First-principles data

Crystal & Space group & Case & Theory & Remark & Result \\
\hline
monoclinic CdZn$_{2}$Se$_{3}$ & Cc, No. 9 & Zn-site Li (LiZn) & a hydrogen-like model (on r2SCAN+rVV10's band mass) & a hydrogen-like estimate & acceptor ionization energy ΔE$_{A}$ from the valence band edge 0.08 eV; deepest defect transition level, from the nearer of the VBM and CBM 0.08 eV \\
cubic InGa$_{7}$Sb$_{8}$ & F-43m, No. 216 & Ga-site Fe (FeGa) & r2SCAN+rVV10, against HSE06's band edges & - & acceptor ionization energy ΔE$_{A}$ from the valence band edge 0.24 eV; deepest defect transition level, from the nearer of the VBM and CBM 0.24 eV \\
tetragonal BeZnSi$_{2}$As$_{4}$ & I-4, No. 82 & Zn-site Na (NaZn) & a hydrogen-like model (on r2SCAN's band mass) & a hydrogen-like estimate & acceptor ionization energy ΔE$_{A}$ from the valence band edge 0.05 eV; deepest defect transition level, from the nearer of the VBM and CBM 0.05 eV \\
trigonal MoSeS & P-3m1, No. 164 & Se-site Bi (BiSe) & a hydrogen-like model (on r2SCAN+rVV10's band mass) & a hydrogen-like estimate & acceptor ionization energy ΔE$_{A}$ from the valence band edge 0.10 eV; deepest defect transition level, from the nearer of the VBM and CBM 0.10 eV \\
tetragonal MgIn$_{2}$SnAs$_{4}$ & I-42m, No. 121 & interstitial N (N$_\text{i}$) & r2SCAN+rVV10, against HSE06's band edges & - & acceptor ionization energy ΔE$_{A}$ from the valence band edge 0.70 eV; deepest defect transition level, from the nearer of the VBM and CBM 0.22 eV \\
orthorhombic CsBiHgSe$_{3}$ & Cmcm, No. 63 & interstitial P (P$_\text{i}$) & r2SCAN+rVV10, against HSE06's band edges & - & acceptor ionization energy ΔE$_{A}$ from the valence band edge 0.93 eV \\
KAlO2 & Pbca & Zn on Al's site & r2SCAN, against HSE06's band edges & - & acceptor ionization energy ΔE$_{A}$ from the valence band edge 2.06 eV; deepest defect transition level, from the nearer of the VBM and CBM 2.06 eV; peak emission energy E$_{em}$ of the defect 2.87 eV; defect capture barrier E$_{b}$ (classical) 2.22 eV \\
Cu2ZnSiTe2Se2 & C2 & As on Se's site & r2SCAN, against HSE06's band edges & - & acceptor ionization energy ΔE$_{A}$ from the valence band edge 0.16 eV; deepest defect transition level, from the nearer of the VBM and CBM 0.16 eV \\
triclinic Ge$_{4}$SeS$_{3}$ & P-1, No. 2 & Ge-site Ga (GaGe) & r2SCAN+rVV10, against HSE06's band edges & - & acceptor ionization energy ΔE$_{A}$ from the valence band edge 0.55 eV; deepest defect transition level, from the nearer of the VBM and CBM 0.55 eV \\
rhombohedral InGa$_{4}$Sb$_{5}$ & R3m, No. 160 & In-site Zn (ZnIn) & a hydrogen-like model (on r2SCAN+rVV10's band mass) & a hydrogen-like estimate & acceptor ionization energy ΔE$_{A}$ from the valence band edge 0.02 eV; deepest defect transition level, from the nearer of the VBM and CBM 0.02 eV \\
3R-MoSe$_{2}$ & R3m, No. 160 & Se-site C (CSe) & r2SCAN+rVV10, against HSE06's band edges & - & acceptor ionization energy ΔE$_{A}$ from the valence band edge 0.77 eV; deepest defect transition level, from the nearer of the VBM and CBM 0.64 eV \\
orthorhombic Pb$_{3}$ZrTi$_{2}$O$_{9}$ & Pmm2, No. 25 & Ti-site Al (AlTi) & r2SCAN, against HSE06's band edges & - & acceptor ionization energy ΔE$_{A}$ from the valence band edge 0.17 eV; deepest defect transition level, from the nearer of the VBM and CBM 0.17 eV; peak emission energy E$_{em}$ of the defect 2.55 eV; defect capture barrier E$_{b}$ (classical) 2.47 eV \\
tetragonal ZnSb$_{2}$ & P4$_{3}$2$_{1}$2, No. 96 & Sb-site Sn (SnSb) & r2SCAN, against HSE06's band edges & - & acceptor ionization energy ΔE$_{A}$ from the valence band edge 0.47 eV; deepest defect transition level, from the nearer of the VBM and CBM 0.47 eV \\
monoclinic Rb$_{2}$Pb$_{2}$Se$_{3}$ & C2/c, No. 15 & Pb-site Na (NaPb) & a hydrogen-like model (on r2SCAN+rVV10's band mass) & a hydrogen-like estimate & acceptor ionization energy ΔE$_{A}$ from the valence band edge 0.01 eV; deepest defect transition level, from the nearer of the VBM and CBM 0.01 eV \\
Ba4In2Te2Se5 & P4/mbm & Mg on In's site & r2SCAN+rVV10, against HSE06's band edges & - & acceptor ionization energy ΔE$_{A}$ from the valence band edge 0.36 eV; deepest defect transition level, from the nearer of the VBM and CBM 0.36 eV \\
zinc-blende BP & - & P-site Si (SiP) & r2SCAN, against HSE06's band edges & - & acceptor ionization energy ΔE$_{A}$ from the valence band edge 0.21 eV; deepest defect transition level, from the nearer of the VBM and CBM 0.21 eV \\